Q: What does LDA on r2SCAN+rVV10 geometries give for a freestanding Hf<sub>0.5</sub>Zr<sub>0.5</sub>O<sub>2</sub> membrane with (001) faces and 6 cation layers, derived from the monoclinic P21/c polymorph (Hf and Zr in alternate planes, 2×1 cell, bare, doped with 1 Zn for Hf and 1 O vacancy per 53 Å² cell, dopants in the second cation layer at the face with the lower vacuum level before doping) (remark: the same calculation in r2SCAN+rVV10 missed its lab check)?
A: The segregation energy relative to the film midplane, with E<sub>seg</sub> < 0 meaning segregation is favourable is -0.710 eV per Zn.